Computed values

HISS predicts that the (001) surface of Rh6Zn5B in Immm (12.2 Å film) (remark: doubtful: it includes the strain energy of another functional's geometry) has an E$_{surf}$ of 1.76 J m-2. DFT-LDA gives a dibismuth triselenide(0001) slab in R$\bar{3}$c (6.5 Å film) (remark: doubtful: it includes the strain energy of another functional's geometry) an E$_{surf}$ of 0.42 J m-2. r²SCAN predicts that a CoPt$_2$Ni(10$\bar{1}$0) slab in R$\bar{3}$m (7.7 Å film) has an E$_{surf}$ of 2.05 J m-2. mBEEF predicts that a Cu$_2$SbTe$_3$(010) slab in Cc (7.3 Å film) (remark: doubtful: it includes the strain energy of another functional's geometry) has an E$_{surf}$ of 0.05 J m-2.